Computed values

LDA (VWN) gives MgSnO2 [P4mm] (at 2 GPa) a computed band gap of 1.13 eV. r²SCAN gives NbTa2O6 [P-3m1] (+2.4% biaxial strain in the (0001) plane) a DOS near E_F (about ±0.2 eV) of 0.481 states/eV per atom, an energy difference ΔE with respect to the unstrained lattice of 13.22 meV per atom and a half-trace of the in-plane stress tensor (compression negative) of 8.343 GPa. HSE06@PBE gives a freestanding sheet of SnSe2 (-1.2% in-plane biaxial strain) an ionization potential (IP) of 6.39 eV. r²SCAN gives tetragonal ZrH2 (at 8 GPa) a DOS near E_F (about ±0.2 eV) of 0.172 states/eV per atom. r²SCAN gives Ag3ScF2Cl4 [I4/mmm] an electron effective mass of 0.59 m₀. PBEsol gives BaPb2As2O8 [P1] ((010)-plane biaxial strain: -2%) a longest Pb–X distance (X = first-shell neighbor) of 2.955 Å and a strain component in the direction normal to (010) of 2.628 %. PBE0 predicts that ordered CoGe0.5Si0.5 [P21] (remark: doubtful: the step to a band edge, which was taken from another method's bands, may not hold here) has a computed smallest valence-to-conduction band gap at the same k-point of 0.792 eV. SevenNet-l3i5 (machine-learned potential) gives MoAl3 [I4/mmm] (+0.8% strain applied along the [110] axis) an energy difference ΔE with respect to the unstrained lattice of 0.319 meV per atom and an applied uniaxial stress (σ > 0 for tension) of 0.832 GPa.